At the transition-state theory with Eckart tunneling on r2SCAN-D4//ωB97X-D3(BJ) level, the gas-phase abstraction Cu(dmap)2 + CH3 → Cu(CH3N(CH3)CHCH(CH3)O)(dmap) + CH4 (dmap: 1-dimethylamino-2-propoxide) (remark: not checked against measurements) shows a log10 of the high-pressure-limit rate constant (cm³ molecule⁻¹ s⁻¹) at 100 °C of -28.2, a log10 of the high-pressure-limit rate constant (cm³ molecule⁻¹ s⁻¹) at 200 °C of -25.1, a log10 of the high-pressure-limit rate constant (cm³ molecule⁻¹ s⁻¹) at 300 °C of -23.1 and a log10 of the high-pressure-limit rate constant (cm³ molecule⁻¹ s⁻¹) at 400 °C of -21.7. At the binary-encounter-Bethe (BEB) theory on G0W0 levels//ωB97X-D3(BJ) level, gaseous SiF3(O2CH) (name: trifluoro(formato)silane) (remark: not checked against measurements) shows an electron-impact total ionization cross section (TICS) at 15 eV of 0.217 Å², an electron-impact total ionization cross section (TICS) at 20 eV of 1.41 Å², an electron-impact total ionization cross section (TICS) at 30 eV of 4.56 Å², an electron-impact total ionization cross section (TICS) at 50 eV of 8.04 Å², an electron-impact total ionization cross section (TICS) at 70 eV of 9.48 Å² and an electron-impact total ionization cross section (TICS) at 100 eV of 10.1 Å². At the DD-RSH-CAM level, Ti on Zn's site in MgZnSe2 (P-4m2) (an ordered alloy) shows a closest titanium–selenium distance, charge state +2 of 2.39 angstrom, a titanium displacement from the lattice site in the +2 charge state of 0.01 angstrom, a closest titanium–selenium distance, charge state 0 of 2.59 angstrom and a titanium displacement from the lattice site in the 0 charge state of 0.00 angstrom. According to r2SCAN+rVV10//rev-vdW-DF2, SiFI* → SiF* + I* on Si/Ti-terminated Ti5Si3(0001) (remark: the same calculation in rev-vdW-DF2 missed its lab check; run without spin, with rev-vdW-DF2's change with spin added; the program warned about an electronic state; the barrier may be far too high, as the top wasn't joined to the reactant; no saddle, as the path falls straight to the products) has an Ea along the proposed path (from the adsorbed reactant) of 0.77 eV. According to r²SCAN, the H-H pair (H_i–H_i) in β-trisilicon tetranitride (spin state with total moment 0 μB for defect charge +2 and 1 μB for defect charge +1) (remark: one charge is never the lowest (negative U); the pair isn't bound at some charges; one vibration describes it poorly; from an extrapolated curve; such values missed their lab check) has a Huang–Rhys S of the final charge state +1 after a vertical transition at the geometry of charge state +2 of 27. According to r2SCAN+rVV10, a free-standing (001) film of 6 cation layers cut from antipolar orthorhombic (Pbca) ZrO2 (indexed on a 10.1 × 5.3 × 5.1 Å cell, bare, doped with 1 Al for Zr and 1 interstitial H per 53 Å² cell, dopants in the middle layers) (remark: not checked against measurements; includes a lasting rearrangement of the host; includes a rearrangement of a face) has an Al solution energy with α-Al2O3 and H2O as reactants and monoclinic ZrO2 as product of 0.940 eV per Al and an absolute change on doping in the vacuum-level difference between the two faces of 1.07 eV. According to HISS, Pd incorporated on the Zr sublattice in monoclinic zirconium(IV) oxide (total magnetic moment 2 μB for q = +2 and 1 μB for q = +1, metastable configuration at q = +2) (remark: the same atoms are lower as another defect; such values missed their lab check) has an effective vibrational quantum ħΩ at charge +2 along the generalized coordinate Q between charge states +2 and +1 of 34 meV, an energy released on relaxing charge state +1 from the equilibrium geometry of charge state +2 to its own of 1.43 eV, a Huang–Rhys S of the final charge state +1 after a vertical transition at the geometry of charge state +2 of 34, an effective vibrational quantum ħΩ at charge +1 along the generalized coordinate Q between charge states +2 and +1 of 37 meV and an emission bandwidth at 0 K for electron capture by a center of charge +2 of 0.59 eV. At the HISS + transition-state theory with a kT/h prefactor level, an O vacancy near the interface of SiO2 on the polar faces of GaN (1.1 Å into the amorphous SiO2 from interface 2, the N face, (000-1), of GaN against SiO2, total charge 0, reaction: Si-Si + H2 → Si-H + H-Si) (remark: one path at one site in one model; not checked against measurements) shows a common logarithm of the forward rate coefficient in s⁻¹, with zero-point correction, at 125 °C of -21.7, a common logarithm of the forward rate coefficient in s⁻¹, with zero-point correction, at 400 °C of -7.3, a log10(k_rev/s⁻¹) with zero-point energy correction at 125 °C of -12.1 and a log10(k_rev/s⁻¹) with zero-point energy correction at 400 °C of -1.6. At the r2SCAN+rVV10 level, rock salt AlN with Ga on 16.7% of the cation sites and Y on 16.7% of the cation sites (stress-free, one quasi-random Al32Ga8Y8N48 cell) shows a cell volume per cation of 19.21 Å3. According to HSE06 on r2SCAN geometries, an H atom (neighbours Ga at 1.67 Å (which has 3 O), Zn at 1.93 Å (3 O), Zn at 2.12 Å (3 O); nearest O at 2.81 and 2.82 Å) at an O vacancy holding one H (charge +1; as H on metal; the missing O was bonded to 1 Ga and 2 Zn; nearest metals Ga at 1.7 Å, Zn at 1.9 Å, Zn at 2.1 Å, Ga at 3.2 Å and Zn at 3.2 Å) in amorphous ternary oxide containing gallium and zinc in a mole ratio of 1 to 5 (remark: such values missed their lab check, which had only other elements; a learned potential made the glass) has a ²H C_Q of 0.061 MHz and a η (EFG) of 0.40. According to TASK, an O vacancy near the interface of orthorhombic HfO2(100) on amorphous Al2O3 (depth 0.1 Å into o-HfO2 measured from interface 2, 1 Al + 2 Hf coordination) (remark: one site in one model; includes a wider rearrangement of the stack; the same calculation in HSE06 missed its lab check) has a (0/-2) charge transition level above the VBM of orthorhombic HfO2 of 5.22 eV. According to HSE06 (relaxed in HSE06), hydrogen interstitial (H_i) in amorphous In-Si oxide with In:Si = 14:1 (EF at CBM, ½H2 as reference state, 152-atom structure no. 6) (remark: a learned potential made the glass; not checked against measurements; the trap may ionise in a larger cell; includes a lasting rearrangement of the glass) has a formation energy at the energetically preferred site for a hydroxyl beside a pair of trapped electrons, net charge -1 of 0.35 eV. At the r2SCAN ΔSCF on r2SCAN+rVV10 geometries level, an F atom (in F5W; bonded to W, and to Al of the surface; F-W 2.12 Å, F-surface Al 1.78 Å) of reacted WF6 (split into F5W (on Al and O) and F (on Al)) on bare, unpassivated amorphous Al2O3 (adsorption density 0.90 nm⁻²) (remark: its lab check passed, but had no case like this; one small patch, and a learned potential made the glass; other products may be lower; less sure, as electrons probably drifted into a level that the hole pulls down) shows a F 1s binding energy (referenced to the vacuum level of the adsorbate-free surface, calibrated to one measured line) of 692.68 eV. At the transition-state theory with Eckart tunneling on ωB97M-V//ωB97X-D3(BJ) level, the gas-phase reaction Rh(C5H4CH3)(C6H8) + HCOOH → Rh(HCOO)(C6H8) + C5H5CH3 (MeCpH: 1-methylcyclopentadiene, chd: 1,3-cyclohexadiene) (remark: this method missed its lab check on rates) shows a common logarithm of the limiting high-pressure reaction probability per collision at 100 °C of -21.1, a common logarithm of the limiting high-pressure reaction probability per collision at 200 °C of -18.0, a common logarithm of the limiting high-pressure reaction probability per collision at 300 °C of -15.9 and a common logarithm of the limiting high-pressure reaction probability per collision at 400 °C of -14.3. According to DD-PBE0 on HSE06 geometries, Be incorporated on the In sublattice in bixbyite diindium trioxide (charge 0, spin 1/2, on the In site with 6 O at a mean 2.19 Å, about C1 symmetry, nucleus: O with 3 In at 2.18 to 2.25 Å, with the most spin) (remark: a lower, rearranged state exists) has an isotropic part of the ¹⁷O hyperfine tensor of -48.5 MHz, an electron–nuclear dipolar coupling constant T for ¹⁷O (A∥ = A_iso + 2T) of -126 MHz, an electric quadrupole interaction constant eQV_zz/h of O-17 of -12.9 MHz and a N↑ − N↓ in the atom's Voronoi cell of 0.855 electrons. According to HSE06 on r2SCAN geometries, a Ga atom (bonded to 4 O; 3.49 Å from the defect) at an O vacancy with one H 2.6 Å away (charge -1; as H on metal; the missing O was bonded to 3 Ga; the metals nearest to the vacant site are Ga at 1.4 Å, Ga at 1.6 Å, Ga at 2.2 Å, Ga at 3.4 Å and Zn at 3.4 Å) in amorphous ternary oxide containing gallium and zinc in a mole ratio of 2 to 1 (remark: such values missed their lab check; a learned potential made the glass; metals trap two of the electrons; the sign means little, as η is near 1) has a ⁷¹Ga C_Q of -27.5 MHz.